Simulation summary

Compound; Symmetry; Case; Theory; Remark; γ_surf [J m⁻²]; lab value
ordered Mg0.5Zn0.5O; R-3m, no. 166; (11-20) face, 9.1 Å film; MACE-MPA-0 (machine-learned potential); -; 1.7; -
sodium tantalum nitride (NaTaN2); R-3m, no. 166; (11-20) face, 4.7 Å film; SevenNet-0 (machine-learned potential); -; 1.8; -
Pt2Al3 intermetallic; P-3m1, no. 164; (10-10) face, 10.9 Å film; PBEsol; -; 2.1; -
ordered Hf0.5Ti0.5Si; P21/m, no. 11; (010) face, 5.5 Å film; LDA; doubtful: it includes the strain energy of another functional's geometry; 2.2; -
iridium platinum oxide (IrPtO4); P-421m, no. 113; (100) face, 9.1 Å film; LDA; doubtful: it includes the strain energy of another functional's geometry; 2.2; -
t-zirconium oxide; -; (100) face, 5.4 Å film; vdW-DF-cx; doubtful: it includes the strain energy of another functional's geometry; 1.9; ZrO2 (tetragonal, P42/nmc): mean surface energy = 0.9 J/m² (nanostructure, surface enthalpy, nanocrystalline samples, area from XRD crystallite size, oxide melt solution calorimetry)
VPdNi intermetallic; Imm2, no. 44; (110) face, 8.6 Å film; PBEsol; doubtful: it includes the strain energy of another functional's geometry; 2.5; -
gold copper antimonide (AuCuSb2); P-3m1, no. 164; (10-10) face, 3.8 Å film; PBEsol; doubtful: it includes the strain energy of another functional's geometry; 0.4; -
khatyrkite (Al2Cu); -; (100) face, 6.1 Å film; PBEsol+D3(BJ); doubtful: it includes the strain energy of another functional's geometry; 2.0; -
AgSn2 intermetallic; Fm-3m, no. 225; (111) face, 15.7 Å film; PET-OMat-S (machine-learned potential); -; 0.3; -
GaAl3N3P; P3m1, no. 156; (11-20) face, 8.2 Å film; MACE-MPA-0 (machine-learned potential); -; 1.1; -
CdAl2SnSb4; Cm; (010) surface, 9.0 Å film; vdW-DF; doubtful: it includes the strain energy of another functional's geometry; 0.4; -
anti-NiAs-type rhodium monoboride; -; (10-10) face, 8.7 Å film; PBE; doubtful: it includes the strain energy of another functional's geometry; 2.4; -
hcp nickel; -; (10-10) face, 16.9 Å film; MEAM (force field); -; 1.7; Ni (Fm-3m): mean surface energy = 1.9 J/m² (at high temperature, weighted wire creep)
YAlO3 (yttrium monoaluminate); R-3c, no. 167; (11-20) face, 8.0 Å film; PBE; -; 1.2; -
PtCuAl4 intermetallic; Cmme, no. 67; (110) face, 6.6 Å film; PBE; doubtful: it includes the strain energy of another functional's geometry; 1.3; -
L10 CoPt; P4/mmm; (110) surface, 11.3 Å film; EAM (force field); -; 2.6; -
magnesium zinc oxide (Mg5ZnO6); C2/m, no. 12; (100) face, 12.7 Å film; MACE-MPA-0 (machine-learned potential); -; 0.7; -
ReRu; R-3m; (10-10) surface, 6.3 Å film; vdW-DF-C09; doubtful: it includes the strain energy of another functional's geometry; 3.8; -
ordered Zr0.5Ti0.5O2; C2/m, no. 12; (100) face, 15.4 Å film; rigid-ion Morse (force field); -; 1.6; -
ordered Sn0.25Ge0.75Se0.5Te0.5; Cm, no. 8; (010) face, 6.2 Å film; LDA; doubtful: it includes the strain energy of another functional's geometry; 0.5; -
antifluorite dimagnesium stannide; Fm-3m, no. 225; (110) face, 11.9 Å film; SevenNet-0 (machine-learned potential); -; 0.6; -
L11 NiCu; -; (11-20) face, 4.9 Å film; RPBE; doubtful: it includes the strain energy of another functional's geometry; 2.2; -
ThAl2 intermetallic; P6/mmm, no. 191; (11-20) face, 6.6 Å film; PBEsol; -; 1.6; -
ordered Ge0.5Si0.5O2; C2221, no. 20; (110) face, 10.0 Å film; SevenNet-l3i5 (machine-learned potential); -; 1.0; -
Zr3Ga2 intermetallic; P4/mbm, no. 127; (100) face, 10.9 Å film; LDA; doubtful: it includes the strain energy of another functional's geometry; 2.3; -
B1 lead(II) telluride; -; (001) face, 12.9 Å film; LDA; -; 0.3; -
scandium gold germanide (ScAuGe); P4/nmm, no. 129; (100) face, 7.1 Å film; PET-OMAD-S (machine-learned potential); -; 0.9; -
CuTiSn intermetallic; P63mc, no. 186; (10-10) face, 15.3 Å film; PBE; -; 1.3; -
hafnium tantalum carbide (HfTa2C3); Immm, no. 71; (010) face, 4.5 Å film; PBEsol; -; 2.1; -
Ga3PAs2; Imm2; (010) surface, 6.0 Å film; r2SCAN; doubtful: it includes the strain energy of another functional's geometry; 0.8; -
Ta2O5 (tantalum(V) oxide); Cmmm, no. 65; (010) face, 13.1 Å film; PBE; -; 0.6; -